According to SevenNet-0 (machine-learned potential), a (11-20)-oriented surface of PtNiCuAl2 (P3m1, trigonal) (film 6.1 angstroms in thickness) has a γ_surf of 1.31 J m⁻².